Simulation summary

Ir3ReU2 (P63/mmc, hexagonal); the learned potential PET-OMATPES, at its own relaxed structure and not DFT's; volume in a learned potential, at its own relaxed structure: 17.86 Å³ per atom; formation energy in a learned potential, at its own relaxed structures: -0.557 eV per atom; energy above rivals in a learned potential, at its own relaxed structures: 52 meV per atom
W2N3 (P6322, hexagonal); the learned potential PET-MAD, at its own relaxed structure and not DFT's; volume in a learned potential, at its own relaxed structure: 10.84 Å³ per atom; formation energy in a learned potential, at its own relaxed structures: -0.479 eV per atom; energy above rivals in a learned potential, at its own relaxed structures: 9 meV per atom
W5N6 (P63/mcm, hexagonal); the learned potential PET-MAD, at its own relaxed structure and not DFT's; volume in a learned potential, at its own relaxed structure: 10.54 Å³ per atom; formation energy in a learned potential, at its own relaxed structures: -0.316 eV per atom; energy above rivals in a learned potential, at its own relaxed structures: 187 meV per atom
Zn3B4Sb5 (P1); the learned potential PET-MAD, at its own relaxed structure and not DFT's; volume in a learned potential, at its own relaxed structure: 19.68 Å³ per atom; formation energy in a learned potential, at its own relaxed structures: 0.051 eV per atom; energy above rivals in a learned potential, at its own relaxed structures: 114 meV per atom